Simulation summary

r²SCAN+U gives Ba₄Mn₄SiO₃(PO₄)(P₂O₇)₃ [P1] a bulk modulus of 61 GPa. DFT (r2SCAN) gives Sr₄PbO₆ [R-3c] a shear modulus of 44 GPa and a Young's modulus of 114 GPa.